Simulation summary

At the DFT-HSE06 level, HfPtSr2O6(001) (space group P2_1/c, #14) (outermost layer 2 O, subsurface PtHf, from the bulk band edges) shows an electron affinity of 2.5 eV.

According to DFT-r2SCAN, the (30-1) surface of CuMg9O10 (space group C2/m) (ending in CuMg9O10 over CuMg9O10, from the bulk band edges) has an electron affinity of 3.1 eV.